Simulation summary

Q: What does r2SCAN meta-GGA give for B at the coincidence interface of Cu(111) with Al-terminated α-Al2O3(0001) (one solute atom per 0.72 nm², matched at 13:4 surface cells, rotated by 13.9°, Al2O3 strained by -4.2% and -4.2%) (remark: not checked against measurements; an idealized interface, with no sites tried inside the Al2O3; the cell's two interfaces act on each other across the thin layer; a lower, rearranged form isn't counted; the fracture surfaces are metastable)?
A: The surface segregation energy of an interstitial solute from bulk Cu onto the Cu fracture surface (< 0 when bound) is -1.35 eV.